Simulation summary

Q: What does r2SCAN+U give for HoCuO3 (space group Pnma, no. 62) (plane: (0 1 0)) (remark: 4f levels left out)?
A: The band gap change under 1% in-plane tensile strain is -98 meV.